Simulation summary

## amorphous phase of InGaZnO4 (270 K/ps quench), In atom (bonded to 4 O and 1 H; to 5 O without the defect; 2.32 Å from the defect) at an O vacancy holding one H (charge +1; as H on metal; the missing O was bonded to 2 In and 1 Ga; nearest metals Ga at 1.9 Å, In at 2.3 Å, In at 2.6 Å, Zn at 2.8 Å and In at 3.1 Å)
LAK on r2SCAN geometries results
remark: such values missed their lab check, which had only other elements; a learned potential made the glass
nuclear quadrupole interaction constant C_Q(¹¹⁵In): 421 MHz

## monolayer of In2Se3 based on the α-In2Se3 structure, biaxially strained by -1%, initialized in a polar state and then relaxed, six-coordinate metal layer above the four-coordinate one
r2SCAN+rVV10 results
remark: not checked against measurements; another form is lower than the polar one
in-plane lattice constant: 3.991 angstrom
distance between the top and bottom atomic planes: 6.80 angstrom
height of the middle anion above the metals' mean: 0.405 Å
out-of-plane 2D polarization (positive upward): -12.20 pC/m
electrostatic potential difference (top vacuum minus bottom vacuum): -1.378 V
mean in-plane 2D stress (positive if tensile): -1.09 N/m

## gas-phase dissociative electron attachment e⁻ + Sb(OMe)2 → Sb(OMe) + OCH3⁻
CCSD(T)//ωB97X-D3(BJ) results
remark: not checked against measurements
0 K thermochemical threshold energy: 1.36 eV

## neutral Sc atom interacting with a neutral Xe atom in vacuum, lowest state found, impact parameter b = 0, vs. Ecm
scalar-relativistic CCSD(T) results
remark: not checked against measurements
turning-point distance for a collision energy of 1 eV: 2.598 angstrom
turning-point distance for a collision energy of 3 eV: 2.240 angstrom
turning-point distance for a collision energy of 10 eV: 1.870 angstrom
turning-point distance for a collision energy of 30 eV: 1.537 angstrom
turning-point distance for a collision energy of 100 eV: 1.179 angstrom
turning-point distance for a collision energy of 300 eV: 0.884 angstrom

## H2O adsorbed on CoAl(110) exposing both Al and Co atoms
RPBE//rev-vdW-DF2 results
remark: the same calculation in rev-vdW-DF2 missed its lab check
adsorption energy E_ads (negative = bound): -0.12 eV

## gaseous RuCl2(CO)4, name: tetracarbonyldichlororuthenium
ωB97M-V without VV10//ωB97X-D3(BJ) results
remark: not checked against measurements
isotropic static electronic polarizability: 18.1 Å^3

## gas-phase reaction Ti(OMe)3(OEt) → Ti(OMe)3 + OEt
a collision-limit estimate on PBE0-D3(BJ) results
remark: not checked against measurements
log10 of the upper-bound first-order rate constant (s⁻¹) in the high-pressure limit at 200 °C: -19.7
log10 of the upper-bound first-order rate constant (s⁻¹) in the high-pressure limit at 300 °C: -12.4
log10 of the upper-bound first-order rate constant (s⁻¹) in the high-pressure limit at 400 °C: -7.3

## hexagonal wurtzite Al0.67Sc0.33N(0001) slab between the Ti-terminated (111) surfaces of two TiN electrodes shorted together, 8-cation-layer film, minority cations ordered in zigzag chains, NaCl-type TiN electrodes strained to the film's lattice, monodomain, sharp interfaces
PBEsol in Quantum ESPRESSO on r2SCAN+rVV10 geometries results
remark: not checked against measurements; the electrode is strained by up to 5.6%
E⊥ in the film (normal to the film plane, negative if opposing P): 5.5 MV/cm